Calculated properties

Calculations on an indium atom occupying a titanium lattice site in TiSi2 (Cmcm, orthorhombic) with r2SCAN yield an In Bader charge of 0.74 e, an In site moment, m(In) of 0 μ_B, a relaxation volume of 13.7 Å3, a closest In-Si contact of 2.68 Å and a closest In-Ti contact of 3.29 Å.
With r2SCAN, we obtain for a defect pair of a gallium atom occupying an indium lattice site and the indium vacancy in bixbyite In2O3 (charge -1, on the In site with 6 O at 2.13 to 2.23 Å, atom: In with 5 O at 2.05 to 2.22 Å, 3.4 Å from the defect) an In Bader charge q (ground state) of 1.89 e and a defect-induced change in the Bader charge on indium of -0.05 e.